Calculated properties

Task: estimate the HSE06+D3(BJ) result for S-site Te (TeS) (site 2 of 4) in monoclinic Zr2TiSnS8 [P2/m] (1 out of 16) (remark: doubtful: it includes the strain energy of another functional's geometry).
Answer: energy of substitution 1.49 eV

Q: What does optB86b-vdW give for P-site As (AsP) (next to 3 Pd) in hexagonal La2PtPdP2 [P-6m2] (1 out of 8) (remark: doubtful: it includes the strain energy of another functional's geometry)?
A: The energy of substitution is 0.27 eV.

Q: What does MACE-MPA-0 (machine-learned potential) give for Zn-site Cd (CdZn) in monoclinic Sr2ZnNSb [P21/m] (1 out of 8)?
A: The energy of substitution is 0.74 eV.

Q: What does HSE06 give for Sb substituting for S in CsHS [I4/m] (1 in 8) (remark: doubtful: it includes the strain energy of another functional's geometry)?
A: The energy of substitution is 3.03 eV.

Task: estimate the PBEsol result for P substituting for Si (site 4 of 5) in Si4C [C2] (1 in 32).
Answer: energy of substitution 0.86 eV

Task: estimate the PBEsol result for As-site Si (SiAs) (site 1 of 3) in monoclinic Al5NAs3Sb [Cm] (1 out of 18).
Answer: energy of substitution 1.48 eV

Task: estimate the PBEsol result for Sn-site Cu (CuSn) in rhombohedral SnGe3Se3Te [R3m] (1 out of 4) (remark: doubtful: it relaxed to a cell whose proportions differ from the given one's by over 8%).
Answer: energy of substitution 0.85 eV

Q: What does PBEsol give for N-site C (CN) (next to 1 Hf and 5 Ti) in tetragonal ordered Hf0.25Ti0.75N [I4/mmm] (1 out of 16)?
A: The energy of substitution is 1.75 eV.

Task: estimate the HSE06 result for Au substituting for Pd in Ca2PdNi3As4 [P-4m2] (1 in 4).
Answer: energy of substitution 0.94 eV

Task: estimate the r2SCAN result for In-site Ge (GeIn) in rhombohedral BaAuZnIn [R3m] (1 out of 8).
Answer: energy of substitution 0.26 eV

Task: estimate the r2SCAN+SOC result for Al substituting for Zn in YRh2Zn3 [P6/mmm] (1 in 18) (remark: doubtful: it includes the strain energy of another functional's geometry).
Answer: energy of substitution -0.74 eV

Task: estimate the PBEsol result for Sb-site Sn (SnSb) (8-fold site) in triclinic NaInSb [P1] (1 out of 12).
Answer: energy of substitution 0.54 eV

Q: What does HSE06 give for Mn-site Cr (CrMn) in orthorhombic MnFe4B2P [Fmmm] (1 out of 4) (remark: doubtful: it includes the strain energy of another functional's geometry)?
A: The energy of substitution is 0.59 eV.

Task: estimate the HSE06 result for Ti-site Hf (HfTi) in tetragonal TiIrCo2 [P4/mmm] (1 out of 8).
Answer: energy of substitution 0.20 eV

Task: estimate the LDA result for In substituting for Al in Ca2Al2Se5 [P-3m1] (1 in 8) (remark: doubtful: it includes the strain energy of another functional's geometry).
Answer: energy of substitution 0.85 eV

Task: estimate the r2SCAN+rVV10 result for Si-site Ge (Ge_{Si}) (next to 5 Si, 1 V and 4 W) in tetragonal VWSi4 [P4/mmm] (1 out of 16) (remark: doubtful: it includes the strain energy of another functional's geometry).
Answer: energy of substitution 0.76 eV

Task: estimate the PBEsol result for Zn-site Al (AlZn) in tetragonal MnZnGa2 [P4/mmm] (1 out of 8) (remark: doubtful).
Answer: energy of substitution -0.01 eV

Task: estimate the PBEsol result for Cd-site Pt (PtCd) in cubic cadmium(II) telluride (1 out of 16) (remark: doubtful).
Answer: energy of substitution 1.75 eV

Q: What does PBEsol give for Os-site Ga (GaOs) in monoclinic Rb2OsF2Br4 [C2/m] (1 out of 4)?
A: The energy of substitution is -2.96 eV.

Task: estimate the r2SCAN result for Sc-site Ti (TiSc) in triclinic Y5Sc4In4 [P-1] (1 out of 8).
Answer: energy of substitution 0.49 eV

Task: estimate the PBEsol result for Ir-site Pt (PtIr) in tetragonal Hf2TaIr [P4/mmm] (1 out of 8).
Answer: energy of substitution -0.31 eV

Q: What does PBEsol give for Hg-site Pb (PbHg) (site 2 of 4) in monoclinic Hg4BiS2Cl5 [P21] (1 out of 8)?
A: The energy of substitution is -0.57 eV.

Task: estimate the HSE06 result for W substituting for Sc in zircon-type ScVO4 [I41/amd] (1 in 6) (remark: doubtful: it includes the strain energy of another functional's geometry).
Answer: energy of substitution 6.39 eV

Q: What does HSE06 give for Cu-site Cd (CdCu) (site 2 of 2) in wurtzite-kesterite CZSiS (1 out of 8)?
A: The energy of substitution is 2.14 eV.

Q: What does HSE06 give for Sb-site Ge (GeSb) in rhombohedral CaZnSbH [R-3m] (1 out of 8) (remark: doubtful: it includes the strain energy of another functional's geometry)?
A: The energy of substitution is 1.32 eV.

Task: estimate the r2SCAN result for Pd-site Mn (MnPd) in B2 PdAl [Pm-3m] (1 out of 16) (remark: doubtful).
Answer: energy of substitution 1.78 eV

Task: estimate the PET-OMAD-S (machine-learned potential) result for Ti-site Sn (SnTi) in cubic TiCr2 [Fd-3m] (1 out of 8).
Answer: energy of substitution 0.46 eV

Task: estimate the optPBE-vdW result for Ta-site vanadium in trigonal Hf2Ta2CN3 [P-3m1] (1 out of 8).
Answer: energy of substitution 0.57 eV

Task: estimate the PBEsol result for Te-site I (ITe) in tetragonal Ga2S2Te [I41md] (1 out of 6).
Answer: energy of substitution 0.82 eV

Q: What does vdW-DF give for Se substituting for Te in BaLaTe2 [R-3m] (1 in 14)?
A: The energy of substitution is -0.64 eV.

Q: What does PET-OMat-S (machine-learned potential) give for Co-site Ni (NiCo) (3-fold site) in cubic Mn2Co21B6 [Fm-3m] (1 out of 21)?
A: The energy of substitution is -0.06 eV.

Q: What does r2SCAN give for Sb-site As (AsSb) in tetragonal YGa2Sb [P4/mmm] (1 out of 8)?
A: The energy of substitution is -0.17 eV.